DFT results

Within GGA-PBEsol, AlGaIn2Sb2As2 (space group #25) (remark: doubtful: it includes the strain energy of another functional's geometry) is found to have a ΔH_mix relative to In2GaAlSb4 (Pmm2) and In2GaAlAs4 (Pmm2) of 25.01 meV atom⁻¹.